Computed values

[HSE06 on r2SCAN+rVV10 geometries] rock salt-type AlN:Sr,Si (8.33% Sr, 8.33% Si, relative to all cations), cell and ions relaxed to zero stress, single Al40Sr4Si4N48 SQS cell (remark: not checked against measurements): valence band edge relative to the wurtzite VBM, with levels aligned at the anions = 0.14 eV, shift of the conduction band minimum from its wurtzite-phase value, referenced to the anions = 0.47 eV